Calculated properties

Σ85 (13 1 0)[001] symmetric tilt grain boundary in bcc W by PBEsol+SOC + Landauer transport (remark: the same calculation in r2SCAN missed its lab check) -> specific resistance 0.482 fΩ m², mean electron reflection probability 28.2 %, Landauer conductance per area 0.5853 ×10¹⁵ S/m²
Σ99 (7 7 10)[1-10] symmetric tilt grain boundary in bcc Mo by PBEsol + Landauer transport (remark: the same calculation in r2SCAN missed its lab check) -> specific resistance 0.724 fΩ m², mean electron reflection probability 47.4 %, Landauer conductance per area 0.6553 ×10¹⁵ S/m²